- Zn$_{4}$HgS$_{5}$ (R3m, No. 160), (11$\bar{2}$0) facet, thickness t = 3.8 Å: PBEsol+D3(BJ) ionization potential 6.1 eV
- GeSiO$_{4}$ (Cmmm, No. 65), (010) facet, thickness t = 12.3 Å: HSE06@PBE ionization potential 9.1 eV
- AlSc$_{2}$N$_{3}$ (I4/mmm, No. 139), (001) facet, thickness t = 13.1 Å: PW91 ionization potential 3.1 eV
- ZrO2 (P42/nmc), (100) surface, 7.2 Å film: HSE03 (remark: doubtful: the cells may differ in a second way, such as a distortion that only some of them made, so their differences needn't come from the stated change) ionization potential 6.9 eV
- wurtzite InP (P63mc), (10-10) surface, 3.6 Å film: HSE06@PBE ionization potential 5.7 eV [observed: InP (phase not stated): ionisation energy 5.69 eV (photothreshold)]
- SnSi$_{2}$Ge$_{3}$ (Imm2, No. 44), (010) facet, hydrogen-terminated film, 18.0 Å thick: GGA-PBEsol ionization potential 4.1 eV
- 3R-MoSSe (R3m, No. 160), nanosheet, 1-layer: DFT-LDA (remark: doubtful) ionization potential 6.1 eV
- ReMoS$_{2}$Te$_{2}$ (Imm2, No. 44), (110) facet, thickness t = 10.0 Å: RPBE ionization potential 4.5 eV